Simulation summary

amorphous SiO2 with 4.1 OH per nm², H2 adsorbed on a full inhibitor layer of (dimethylamino)trimethylsilane (bound by SiMe3(NMe2) + H* → SiC3H9* + C2H7N; 2.8 per nm²), 1.45 nm² cell / transition-state theory on rev-vdW-DF2//r2SCAN+rVV10 (remark: r2SCAN+rVV10 missed its lab check on layers' densities and losses; one patch of a glass that a learned potential made; the slab has a lower form) / log10 of the rate constant of molecular desorption in s⁻¹ (150 °C): 11.9 / log10 of the rate constant of molecular desorption in s⁻¹ (250 °C): 11.8 / log10 of the rate constant of molecular desorption in s⁻¹ (350 °C): 11.7 / log10 of the rate constant of molecular desorption in s⁻¹ (450 °C): 11.6
a-Si$_{3}$N$_{4}$ surface bearing 4.3 NH$_{2}$ groups and 4.3 NH groups per nm², MoO2Cl2 adsorbed on a full inhibitor layer of trichloro(propyl)silane (bound by Si(nPr)Cl3 + H* → SiC3H7Cl2* + HCl; 2.6 per nm²), 1.16 nm² cell / transition-state theory on HSE06-D3(BJ)//r2SCAN+rVV10 (remark: not checked against measurements; one patch of a glass that a learned potential made; the slab has a lower form; with estimated vibrations) / log10 of the rate constant of molecular desorption in s⁻¹ (250 °C): 11.5 / log10 of the rate constant of molecular desorption in s⁻¹ (400 °C): 12.6
Ru (0001), bare, bis(ethylcyclopentadienyl)ruthenium adsorbed on a full inhibitor layer of ethanethiol (bound by EtSH → C2H5S* + ½ H2; 6.3 per nm²), 1.57 nm² cell / transition-state theory on rev-vdW-DF2//r2SCAN+rVV10 (remark: not checked against measurements; with estimated vibrations) / log10 of the rate constant of molecular desorption in s⁻¹ (150 °C): 12.6
W (110), bare, pentakis(dimethylamido)tantalum adsorbed on a full inhibitor layer of bis(dimethylamino)dimethylsilane (bound by SiMe2(NMe2)2 → SiC4H12N* + C2H6N*; 1.3 per nm²), 1.48 nm² cell / transition-state theory on optB88-vdW//r2SCAN+rVV10 (remark: not checked against measurements; with estimated vibrations) / log10 of the rate constant of molecular desorption in s⁻¹ (150 °C): 10.1 / log10 of the rate constant of molecular desorption in s⁻¹ (250 °C): 12.0
amorphous Al2O3 with 7.2 F per nm², full inhibitor layer of (dimethylamino)trimethylsilane (bound by SiMe3(NMe2) → SiMe3(NMe2)*), 1.11 nm² cell, 0.9 molecules per nm² / transition-state theory on HSE06-D3(BJ)//r2SCAN+rVV10 (remark: r2SCAN+rVV10 missed its lab check on layers' densities and losses; one more molecule would fit; one patch of a glass that a learned potential made; the slab has a lower form) / log10 of the rate constant of molecular desorption in s⁻¹ (150 °C): -1.2 / log10 of the rate constant of molecular desorption in s⁻¹ (250 °C): 2.9 / log10 of the rate constant of molecular desorption in s⁻¹ (350 °C): 5.6 / log10 of the rate constant of molecular desorption in s⁻¹ (450 °C): 7.5
bare Cu(111), tetrakis(dimethylamido)hafnium adsorbed on a full inhibitor layer of HCOOH (bound by HCOOH → CHO2* + ½ H2; 6.7 per nm²), 1.48 nm² cell / transition-state theory on optB88-vdW//r2SCAN+rVV10 (remark: not checked against measurements; with estimated vibrations) / log10 of the rate constant of molecular desorption in s⁻¹ (150 °C): 9.9 / log10 of the rate constant of molecular desorption in s⁻¹ (250 °C): 12.3